DFT results

## IrPTe (Pca21)
BEEF-vdW results
hole effective mass (harmonic mean over directions): 0.450 m_e

## BaGeIn (Pnma)
r²SCAN results
remark: doubtful
mean In-site bond distance (CN = 4): 2.966 Å

## AgAu2Ga (R-3m)
DFT-LDA results
mean density of states in a window of roughly ±0.2 eV centred on EF: 0.298 states/eV per atom
Fermi-surface average of vF: 9.614 10⁵ m/s

## Ag4CsKRb2S4 (C2/m), -1% biaxial strain in the (100) plane
r²SCAN results
remark: without LO-TO splitting
top zone-centre optical mode: 284 1/cm